First-principles data

amorphous Si2N2O, reaction Si-O + HBr → Si-Br + H-O of one molecule with one Si-O bond, at one 1.6 Å bond picked as typical, with the attacked Si bonded to 3 O and 1 N, and the leaving O to 2 Si at an angle of 145° to the bond / rev-vdW-DF2 on r2SCAN+rVV10 geometries (remark: the same calculation in r2SCAN+rVV10 missed its lab check on reaction energies; a learned potential made the glass; other bonds change too; the attacked bond doesn't fully break) / reaction energy ΔE referenced to the isolated molecule and the bare glass, negative if favorable: 2.23 eV
amorphous oxide of In and Ga in the atomic ratio 1:5, O atom (bonded to 3 Ga; 2.31 Å from the defect) at interstitial H (charge -1; as a hydroxyl; nearest metals Ga at 2.4 Å, Ga at 2.7 Å, In at 2.7 Å, Ga at 2.9 Å and Ga at 3.6 Å) / HSE06 on r2SCAN geometries (remark: such values missed their lab check; a learned potential made the glass; metals trap two of the electrons, and in HSE06 such forms are almost never as stable as charge +1; includes a lasting rearrangement of the glass) / ¹⁷O quadrupole coupling constant (C_Q): -4.81 MHz
the reaction N2H4* + O* → NH2NH* + OH* on W(110) / harmonic transition-state theory on RPBE//rev-vdW-DF2 (remark: the barrier may be too low, as DFT didn't follow the whole path) / log10 of the forward rate constant in s⁻¹ at 200 °C, per site at unit coverages: 7.1 / log10 of the forward rate constant in s⁻¹ at 300 °C, per site at unit coverages: 8.0 / log10 of the forward rate constant in s⁻¹ at 400 °C, per site at unit coverages: 8.7 / log₁₀(k_−1/s⁻¹), reverse step, per site with θ = 1 for each reacting adsorbate, T = 300 °C: 8.7
rearranged fluorinated m-HfO₂(1̄11) with surface F, after 0.8 O/nm² are each replaced by 2 F, reaction O(surface) + 2 HF(g) → 2 F(surface) + H2O(g), simulation cell with a 1.31 nm² cross-section parallel to the surface / r2SCAN+rVV10 (remark: not checked against measurements; a rebuilt layer, which a real surface needn't reach) / mean reaction energy between zero coverage and this coverage: -1.31 eV
CrB-type SrGe (space group Cmcm, No. 63), r²SCAN geometry, c < a < b setting / HSE06 + Boltzmann transport with a constant mean free path (remark: the same calculation in r2SCAN missed its lab check; so anisotropic that a polycrystal's value can lie far from the mean) / ordinary R_H (B ∥ a, B → 0, 295 K): -20.4 ×10⁻¹⁰ m³/C / ordinary R_H (B ∥ b, B → 0, 295 K): 9.32 ×10⁻¹⁰ m³/C / normal Hall coefficient at 295 K in a weak magnetic field parallel to c (negative for n-type conduction): -19.1 ×10⁻¹⁰ m³/C / direction-averaged ordinary low-field Hall coefficient R_H at 295 K (negative for electrons): -10.1 ×10⁻¹⁰ m³/C
Ge, nitrogen at a substitutional site adjacent to silicon at a substitutional site (N_Ge–Si_Ge), at the measured lattice, charge +1, C3v symmetry, local vibrational mode: the highest of 4, shared by the defect's N and Si / r2SCAN / harm. freq.: 491 cm^-1 / ω_harm (64-site cell, 1 k-point): 486 cm^-1 / harmonic wavenumber for ²⁸Si → ³⁰Si isotopic substitution at the Si atom of the defect: 487 cm^-1 / harmonic LVM frequency (defect nitrogen as ¹⁵N instead of ¹⁴N): 478 cm^-1
aqueous Si-Cl scission on post-halogen-etch Si (Si(SiH₃)₃-Cl cluster) with F⁻ as the attacking species, microsolvated by 3 extra waters, 1 mol/L etchant, associative route / PBE0-D3(BJ)/SMD//B3LYP-D4 (remark: this method missed its lab check; no saddle was found, so a constrained structure stands in for it; in ωB97M-V/SMD it lies below a neighboring minimum, so is no barrier from that side) / Gibbs free energy of the first transition state (Si-F bond formation) relative to the separated reactants at 25 °C: 34.9 kJ/mol
gaseous HfI4, from the crystal with space group C2/c, 4 formula units per primitive cell / rev-vdW-DF2 / total dipole moment: 0.00 D / minimum harmonic wave number: 44 cm^-1